Simulation summary

- Sn4Os3O14 (No. 65), (100) surface plane: PET-MAD, on structures that it relaxed and DFT didn't (remark: on (100), with the saddle 0.50 eV below the gas) dissociative adsorption barrier of gas-phase H2O (MLIP, on MLIP-relaxed structures) 0.00 eV
- Co2Ni3Pt6 (No. 139), (1011) surface plane: PET-MAD, on structures that it relaxed and DFT didn't (remark: on (1 0 11), O next to Co, H to Pt) dissociative adsorption barrier of gas-phase H2O (MLIP, on MLIP-relaxed structures) 0.08 eV, dissociation barrier of adsorbed H2O (MLIP, on MLIP-relaxed structures) 0.77 eV, transition-state energy for H2O dissociation (MLIP energies and geometries) 0.08 eV, dissociative adsorption energy of H2O with fragments on neighboring sites, relaxed and evaluated with a machine-learned potential -0.55 eV
- Co8Ni13B6Sb2 (No. 225), (111) surface plane: PET-MAD, on structures that it relaxed and DFT didn't (remark: on the Co side of (111), O next to Co, H to B and Co) dissociative adsorption barrier of gas-phase H2O (MLIP, on MLIP-relaxed structures) 0.04 eV, dissociation barrier of adsorbed H2O (MLIP, on MLIP-relaxed structures) 0.95 eV, transition-state energy for H2O dissociation (MLIP energies and geometries) 0.04 eV, dissociative adsorption energy of H2O with fragments on neighboring sites, relaxed and evaluated with a machine-learned potential -0.50 eV
- AuTi3N2 (No. 194), (10-10) surface plane: PET-MAD, on structures that it relaxed and DFT didn't (remark: on (10−10), with the saddle 0.77 eV below the gas) dissociative adsorption barrier of gas-phase H2O (MLIP, on MLIP-relaxed structures) 0.00 eV
- Hf2AlN MAX phase (No. 194), (0001) surface plane: PET-MAD, on structures that it relaxed and DFT didn't (remark: on the Al side of (0001), with the saddle 0.35 eV below the gas) dissociative adsorption barrier of gas-phase H2O (MLIP, on MLIP-relaxed structures) 0.00 eV
- NiZr7Te14 (P-3), (0001) surface: PET-MAD, on structures that it relaxed and DFT didn't (remark: on (0001), next to Ni) dissociative adsorption barrier of gas-phase H2O (MLIP, on MLIP-relaxed structures) 1.27 eV, dissociation barrier of adsorbed H2O (MLIP, on MLIP-relaxed structures) 1.82 eV, transition-state energy for H2O dissociation (MLIP energies and geometries) 1.27 eV, dissociative adsorption energy of H2O with fragments on neighboring sites, relaxed and evaluated with a machine-learned potential 1.23 eV
- InVO2 (C2/m), (001) surface: PET-MAD, on structures that it relaxed and DFT didn't (remark: on (001), nearest to In) dissociative adsorption barrier of gas-phase H2O (MLIP, on MLIP-relaxed structures) 1.40 eV, dissociation barrier of adsorbed H2O (MLIP, on MLIP-relaxed structures) 1.68 eV, transition-state energy for H2O dissociation (MLIP energies and geometries) 1.40 eV